{"formula": "hexagonal close-packed Ti(10-11) surface", "case": "slab thickness = 19.8 Å", "xc": "LDA", "work function [eV]": 4.20, "lab value": "Ti (P63/mmc): work function = 4.17 eV (photoelectric)"}
{"formula": "Mg2Ag3In(010) surface", "sg": "Cmmm", "case": "slab thickness = 13.9 Å", "xc": "LDA", "work function [eV]": 4.22}
{"formula": "Nb2RuSi2", "sg": "P4/mbm", "case": "(100) surface, 12.1 Å film", "xc": "HISS", "work function [eV]": 4.56}
{"formula": "Ti6CrGa5(001) surface", "sg": "Immm", "case": "slab thickness = 12.0 Å", "xc": "LDA", "work function [eV]": 4.18}
{"formula": "V2WSi2", "case": "(100) film, thickness ≈ 10 Å, indices referred to the ordered cell", "xc": "HSE06", "work function [eV]": 4.73}
{"formula": "HfPtNiIn(110) surface", "sg": "F-43m", "case": "slab thickness = 4.5 Å", "xc": "PBEsol", "work function [eV]": 4.34}
{"formula": "PtGe2(311) surface", "sg": "Fm-3m", "case": "slab thickness = 9.0 Å", "xc": "HSE06", "work function [eV]": 4.82}
{"formula": "CrIr2Pd(11-20) surface", "sg": "R-3m", "case": "slab thickness = 5.4 Å", "xc": "r2SCAN", "work function [eV]": 5.00}
{"formula": "Co2PtTe6(10-10) surface", "sg": "P-31m", "case": "slab thickness = 11.6 Å", "xc": "PBEsol", "work function [eV]": 4.89}
{"formula": "Ag8Cu(0001) surface", "sg": "P-31m", "case": "slab thickness = 6.9 Å", "xc": "PBEsol", "remark": "doubtful", "work function [eV]": 4.61}
{"formula": "Pd5Au(100) surface", "sg": "C2/m", "case": "slab thickness = 11.3 Å", "xc": "HSE06", "work function [eV]": 5.35}
{"formula": "NbCu2(10-10) surface", "sg": "P63/mmc", "case": "slab thickness = 4.2 Å", "xc": "r2SCAN", "work function [eV]": 3.91}